First-principles data

When the (010) surface of Ga2AlP3 (Cc) (5.8 Å thick layer) is calculated with DFT (LDA), the theoretical Eg is 0.48 eV.
We ran r2SCAN+SOC on the (110) surface of TiPt2Cu (P4/mmm) (9.1 Å thick layer) and found that its surface formation energy is 1.52 J m-2.
When CsRu2As2 (I4/mmm) is calculated with DFT-PBEsol, the heat of formation is -0.37 eV per atom.
We ran HSE12s on the (0001) surface of NiCu2Sn4 (R-3m) (8.8 Å thick layer) and found that its density of states within about 0.2 eV of the Fermi energy is 0.458 states/eV per atom.